| formula | method | remark | thermochemical reaction threshold ΔE(0 K) [eV] |
|---|---|---|---|
| dissociative electron ionisation of an isolated SiF(OSiH₃) molecule giving neutral Si(OSiH₃), F⁺ and 2 outgoing electrons | PBE0-D3(BJ)//ωB97X-D3(BJ) | not checked against measurements | 23.77 |